DFT results

Q: What does r²SCAN give for diffusion of the interstitial C along the Σ5 (310)[001] symmetric tilt grain boundary in CsCl-type RuAl (remark: not checked against measurements)?
A: The energy change on moving the defect from bulk RuAl to the boundary (negative if energetically favourable) is -0.81 eV.